When Mo4ZnGeC2 in P-6m2, No. 187 is calculated with TM, the energy of formation is -0.12 eV/atom.